Calculated properties

RbCdP (space group P-6m2), element: Rb | PBEsol, harmonic | DFT-PBEsol per-axis ⟨u²⟩^(1/2) of Rb at T = 298 K: 0.150 angstrom